When L21 MnCo₂Sb is calculated with PW91, the net magnetic moment is 1.50 μB per atom.
When Fe7 O12 Sc1 [Cm] is calculated with r²SCAN, the net magnetic moment is 0.25 μB per atom.
We ran PBE+U on Fe1 Li4 Ni3 O8 [R3̄m] and found that its net magnetic moment is 0.50 μB per atom.
We ran LDA+U on beta-MnO₂ [P4₂/mnm] and found that its net magnetic moment is 0.00 μB per atom.
When Fe1 O1 [F4̄3m] (lattice parameters set to FeN values) is calculated with GGA-PBE (remark: doubtful), the net magnetic moment is 1.78 μB per atom.
We ran r²SCAN on Cr2 Cu3 Ni1 O6 [C2/m] and found that its net magnetic moment is 0.58 μB per atom.
We ran GGA-PBE on EuGa2S2Se2 [Pm] and found that its net magnetic moment is 1.00 μB per atom.
When Cs2NaCoF6 [Fm-3m] (-1.5% uniaxial strain along [111]) is calculated with HSE06, the net magnetic moment is 0.40 μB per atom.
When Br3 Cs1 V1 [P6₃/mmc] (+4.5% (101̄0) biaxial strain) is calculated with HSE06+D3(BJ) (remark: not the ground state), the net magnetic moment is 0.60 μB per atom.
We ran GGA-PBEsol on As2 Ni1 O6 [P3̄1m] and found that its net magnetic moment is 0.22 μB per atom.
We ran HSE06 on WVS4 [P-6m2] and found that its net magnetic moment is 0.17 μB per atom.
When Ba3 O9 Ta1 Ti2 [P4/mmm] (uniaxial strain ε = -4.5% along [100]) is calculated with revPBE, the net magnetic moment is 0.00 μB per atom.
When FePtB2 [Imma] (on the lattice of FeNiB2) is calculated with GGA-PBE, the net magnetic moment is 0.12 μB per atom.
When ordered Zr₀.₅Ti₀.₅VO₄ [Imm2] is calculated with PW91, the net magnetic moment is 0.17 μB per atom.
When Cd1 Fe2 O4 [I4₁/amd] is calculated with PBEsol+U, the net magnetic moment is 0.00 μB per atom.
When Bi1 O6 Pb2 V1 [P4/mmm] (pressurized to 3 GPa) is calculated with GGA-PBEsol (remark: not the ground state), the net magnetic moment is 0.10 μB per atom.
We ran PW91 on Fe2 Mn1 Ni5 Pd4 [Pmm2] (+2% (001) biaxial strain) and found that its net magnetic moment is 1.19 μB per atom.
When NdAuPb [P63mc] (on the lattice of NdAuSn) is calculated with r2SCAN+D3(BJ), the net magnetic moment is 1.12 μB per atom.
When Fe1 O4 Ti1 Zn1 [P4₁22] is calculated with r²SCAN, the net magnetic moment is 0.00 μB per atom.
In the lab, Co1 Fe1 (phase not stated) shows a saturation moment per atom of 2.4 μB (293 K). We ran r²SCAN on Co1 Fe1 [Cmmm] and found that its net magnetic moment is 2.29 μB per atom.
When a two-dimensional crystal of Mn2 Sb1 Te5 V1 (in-plane ε_xx = ε_yy = +3%) is calculated with GGA-PBEsol, the net magnetic moment is 1.29 μB per atom.
When Co5Ni2SiGe3 [P-6m2] is calculated with WC, the net magnetic moment is 0.20 μB per atom.
We ran GGA-PBEsol on ordered W₀.₅Mo₀.₅Co₃ [P6̄m2] (+1.6% (112̄0) biaxial strain) and found that its net magnetic moment is 0.19 μB per atom.
When Ni1 Se1 [R3̄m] is calculated with PBE+U, the net magnetic moment is 0.00 μB per atom.